Calculated properties

We ran HSE06-D3(BJ)//r²SCAN+rVV10 with a ωB97M-V cluster correction on the etch step (*Ge)2(*GeH)Ge(OH) + HCl(g) → (*Ge)(*GeH)GeCl(OH) + *GeH (HCl breaking the Ge-Ge back bond) on Ge(100)-(2×1), with one OH and one H on each dimer, and every OH on the same side of the row (at the Ge that starts bonded to O at 1.80, Ge at 2.44, Ge at 2.45 and Ge at 2.52 Å, whose 2.45 Å bond breaks, 1.28 nm² cell) (remark: r2SCAN+rVV10 missed its lab check on barriers; a higher saddle may lie on the way; a lower path may exist; the saddle covers only a later part of the step; the saddle covers only part of the step) and found that its backward activation energy Ea,b is 1.82 eV.

We ran LAK on r²SCAN geometries on an In atom (bonded to 5 O; 3.29 Å from the defect) at an O vacancy holding one H (charge +1; as H on metal; the missing O was bonded to 2 In, 1 Ga and 1 Zn; nearest metals Zn at 2.0 Å, In at 2.2 Å, In at 2.3 Å, Ga at 2.5 Å and In at 3.3 Å) in amorphous In-Ga-Zn oxide (In:Ga:Zn = 1:2:1) (remark: such values missed their lab check, which had only other elements; a learned potential made the glass) and found that its QCC C_Q for In-115 is -105 MHz.

We ran r²SCAN+rVV10 on the reaction O-H* + O-SiH2(NEt2)* → (O)2SiH2* + HNEt2 (later ligand exchange; following O-H* + SiH2(NEt2)2 → O-SiH2(NEt2)* + HNEt2; the grafted Si is bonded to one O of the surface) on α-cristobalite SiO2(101) with 4.9 single silanols per nm² (1.63 nm² cell) (remark: not checked against measurements) and found that its energy of reaction including desorption of the gaseous product is 0.27 eV, its ΔE to the adsorbed products (before desorption) is -0.01 eV and its gaseous product desorption energy is 0.28 eV.

When a surface Ni atom (bonded to 4 Si, and to 2 C of the adsorbate; 0.2 Å above the adsorbate-free surface's top heavy atom) beside intact adsorbed CoCp(CO)2 on bare (010) surface of NiSi (space group Pnma, b < a and b < c) (coverage 0.89 per nm²) is calculated with RPBE ΔSCF on r²SCAN+rVV10 geometries (remark: its lab check passed, but had no case like this; the thin slab distorts; the surface is metastable, as it has a lower form; partly dissociated, with a bond stretched by over 18%), the XPS chemical shift of Ni 2p3/2 from the substrate component is -0.55 eV.

When PtSi in Pnma (MnP-type structure, axes b < a < c, in shear on (010) along [100], other stresses relaxed) is calculated with RPBE (remark: in r2SCAN the structure is unstable, or nearly so, even before it's strained), the shear stress based on instantaneous area at a shear strain γ of 21% is 4.91 GPa, the shear stress based on instantaneous area at a shear strain γ of 24.5% is 5.32 GPa, the shear stress based on instantaneous area at a shear strain γ of 28% is 5.67 GPa, the shear stress based on instantaneous area at a shear strain γ of 29.8% is 5.79 GPa and the shear stress based on instantaneous area at a shear strain γ of 30.6% is 5.80 GPa.

When the band of the Mo-Cl stretch of Cl bonded to Mo (one mode per cell) at the reacting site after the step MoO2Cl2 → MoO2Cl* + Cl* on bare (110) facet of GaAs (1.4 nm² cell) is calculated with rev-vdW-DF2 (remark: the product may have lower forms), the mean bond length ⟨r⟩ of the stretching bonds is 2.246 Å.

We ran r²SCAN+rVV10 on r²SCAN geometries on the recoil ejection of Hf from the surface of fluorinated monoclinic HfO2(001), with 7.6 bridging F per nm² (kick 50° from the outward normal at a random open azimuth to the Hf atom, which has 4 Hf-O and 2 Hf-F bonds to the surface and lies 1.13 Å below the highest atom, 1.06 nm² cell at 0 K) (remark: not checked against measurements) and found that its ΔE for removal of neutral Hf to infinity (all atoms frozen) is 25.73 eV.

We ran HSE06-D3(BJ)//r²SCAN+rVV10 on the reaction Y* + 3 F* + 2 Ga(NMe2)3(g) → Y vacancy + YF(NMe2)2(g) + 2 GaF(NMe2)2(g) at a top Y atom (originally bonded to 3 O and 3 F) on fluorinated bixbyite Y₂O₃(111) with 3.1 F/nm² (1.94 nm² cell) (remark: r2SCAN+rVV10 missed its lab check on which materials etch) and found that its overall reaction energy per atom removed is 9.90 eV.